Simulation summary

1. the aqueous cleavage of the Si-O bond of SiF3-OSiH3 (a cluster model of SiO2) by HF2⁻, 6 further explicit waters, etchant at 1 mol/L, associative path: ωB97M-V/C-PCM//B3LYP-D4 (remark: this method missed its lab check) Gibbs energy of the fourth transition state relative to the separated reactants (Si-O breaks, 25 °C) -16.6 kJ/mol, Gibbs energy of the product complex relative to the separated reactants (25 °C) -21.6 kJ/mol
2. a shorted capacitor of polar (Pca21) Hf0.5Zr0.5O2 (001) between Mo(110) electrodes, 8 cation planes thick, ordered alloy, bcc Mo strained to fit the film, abrupt single-domain model, polarization counted from cubic fluorite, with Ta in place of the metal of the electrode's first plane at its top interface, polarized away from the top interface, planes counted from the interface that the polarization points away from: r2SCAN+rVV10 (remark: not checked against measurements) density of states at the Fermi level in cation plane 1 0.12 per eV per cation, density of states at the Fermi level in cation plane 2 0.0088 per eV per cation, density of states at the Fermi level in cation plane 3 0.00048 per eV per cation, density of states at the Fermi level in cation plane 4 4.7e-05 per eV per cation, density of states at the Fermi level in cation plane 5 5e-05 per eV per cation, density of states at the Fermi level in cation plane 6 0.00062 per eV per cation
3. O vacancy with added F near the interface of Hf0.5Zr0.5O2/SiO2 on Si(001), interface 2 (first one between SiO2 and Hf0.5Zr0.5O2), 0.1 Å into a-Hf0.5Zr0.5O2: r2SCAN (remark: one site in one model; the defect moves or rebonds away from this site; includes a wider rearrangement of the stack; a lower state of another sort isn't counted; a lower structure may be missing; not checked against measurements) passivation reaction energy (negative if exothermic) exchanging atoms with F2 molecules (Fermi level at mid-gap of Si) -5.05 eV, passivation reaction energy (negative if exothermic) from HF, releasing 1/2 H2 (Fermi level at mid-gap of Si) -2.23 eV
4. baddeleyite-type HfO2, nitrogen–barium defect pair (N(O)–Ba(Hf)), charge +2, spin 1/2, on the O site with 3 Hf at a mean 2.08 Å, about C1 symmetry, nucleus: Ba with 9 O at 2.32 to 3.16 Å and 1 N at 2.85 Å, part of the defect, 2.85 Å from the atom with the most spin: HSE06 (remark: the isotropic part lacks core polarization) principal ¹³⁷Ba hyperfine value (smallest in size) 12.5 MHz, principal ¹³⁷Ba hyperfine value (middle in size) 13.8 MHz, principal ¹³⁷Ba hyperfine value (largest in size) 20.1 MHz
5. 3C-SiC (F-43m) with Pb on 1.56% of the Si sites (7.6×10²⁰ cm⁻³), periodic array of neutral dopants, at the undoped r2SCAN lattice, no spin-orbit coupling: TASK on r2SCAN geometries (remark: the same calculation in HSE06 missed its lab check) calculated change in the band gap on doping (between the host-like band edges) -0.008 eV
6. gaseous Ti(NH2NH)(CH3)Cp2: ωB97X-D3(BJ) dipole moment 1.54 D
7. (0001) surface of β-Si3N4 terminated by NH2 (6.0 nm⁻²) and NH (6.0 nm⁻²), etch step (*N)2(*NH)Si(SH) + HCl(g) → (*N)2(*NH)SiCl + H2S(g) (HCl replacing SH), A_cell = 1.50 nm²: r2SCAN+rVV10 (remark: a proton is already shared or passed in the adsorbed state) zero-point correction to the adsorption energy before reaction 0.15 eV
8. H-terminated Ge(110) (apart from the reaction site), band of the bend of GeH bonded to three Ge (2 modes per cell) at the reacting site after the step SiH3* → SiH* + H2(g) (at two bonded surface atoms (Ge-SiH3 and Ge-H)), 1.4 nm² per periodic cell: r2SCAN+rVV10 (remark: not checked against measurements; the product may have lower forms) infrared intensity (per cell, field normal to the surface) 1.4 km/mol
9. F on O's site in amorphous In-Ga-Zn oxide (In:Ga:Zn = 1:1:2), at an O site originally bonded to Zn at 1.97 Å, Zn at 2.07 Å, In at 2.13 Å, In at 2.29 Å: DD-PBE0 (remark: a learned potential made the glass; not checked against measurements; one site in one model) Fermi level, counted upwards from the conduction band minimum, at which the ion takes two electrons and parts into a neutral O vacancy and a distant ion (charge +1) 0.16 eV
10. rutile TiO2 with 2 Ga for Ti and 1 W for Ti in 16 formula units, lowest arrangement found, stress-free, space group Fmm2, the ideal rutile cell's axes a ≤ b: LDA (remark: not checked against measurements; undoped rutile TiO2 comes out much too soft; includes local shifts around the defects) mean polar displacement of Ti along a 0.000 Å, mean polar displacement of Ti along b 0.000 Å, mean polar displacement of Ti along c 0.008 Å, ionic polarization from formal charges 2.3 μC/cm²
11. reactant complex of the gas-phase ligand exchange Ti(CH3)Cl3 + Al(N(CH3)2)3 → Ti(N(CH3)2)Cl3 + Al(N(CH3)2)2(CH3), total electron spin 0: PBE0-D3(BJ)//ωB97X-D3(BJ) (remark: not checked against measurements) enthalpy at 298 K relative to the separated reactants -124.9 kJ/mol
12. bare Ru(0001) surface, ordered monolayer of the phosphonic acid C6H2F5O3P (R-PO(OH)2 → RPO3H* + ½ H2, R = pentafluorophenyl), 3.97 × 10¹⁴ molecules/cm², 2 per cell: BEEF-vdW on rev-vdW-DF2 geometries (remark: not checked against measurements) reaction energy per molecule (from the uncoated surface and the gas, negative if favourable) -1.99 eV, work function of the uncoated surface 5.24 eV
13. a free-standing (101) film of 8 cation layers cut from polar orthorhombic (Pca21) Hf0.5Zr0.5O2, polar axis c, Hf and Zr in alternate planes, with 3 HCl taken up on each face per 37 Å² cell: r2SCAN+rVV10 (remark: not checked against measurements; it may have no barrier to the lower form; only metastable) mean bond length of OH bound to 2 cations (inside the film) 2.20 Å, mean Bader charge of OH bound to 2 cations (inside the film) -0.74 e
14. MgO, carbon incorporated on the oxygen sublattice, spin magnetic moments of 1 and 2 μB in charge states +3 and +2, respectively, metastable in charge state +3: r2SCAN (remark: it has rearranged away from the named sites; one charge is never the lowest (negative U); such energies were too low in their lab check) vertical emission energy if radiative (electron capture at charge +3) 2.88 eV, vertical photoionization energy (hole release from charge +3) 2.81 eV
15. tetragonal GeO2, technetium incorporated on the germanium sublattice, total magnetic moment 1 μB for q = +2 and 2 μB for q = +1: HISS + one-dimensional multiphonon theory with HSE06 coupling (remark: such values missed their lab check badly, and real capture can be far faster) direct multiphonon capture cross-section at 300 K (hole capture at charge +1) 1.3e-18 cm²
16. zinc-blende GaAs [F-43m], Si on As's site next to a vacancy of As, charge -1, spin 1/2, about C1 symmetry, nucleus: As with 4 Ga at 2.45 to 2.49 Å, 2.49 Å from the atom with the most spin: DD-PBE0 on HSE06 geometries (remark: this charge is never the stable one; the isotropic part lacks core polarization) isotropic ⁷⁵As hyperfine coupling a 120 MHz, axial ⁷⁵As hyperfine coupling b (A∥ = a + 2b) 16.3 MHz